bare cubic TaN(100), distorted, surface Ta atom (bonded to H and 5 N, and to Si of the adsorbate; 0.4 Å below the adsorbate-free surface's top heavy atom) beside reacted SiH3(NiPr2) (split into C6H16NSi (on N and Ta) and H (on Ta)), coverage 0.65 per nm² by PBEsol ΔSCF on r2SCAN+rVV10 geometries (remark: its lab check passed, but had no case like this; the thin slab distorts; the surface is metastable, as it has a lower form; the slab is probably too thin, so it may be 0.4 eV off; its calibration, in a metal, may not carry over; other products may be lower) → core-level Ta 4f7/2 binding energy (from the Fermi level, calibrated to one measured line) 23.47 eV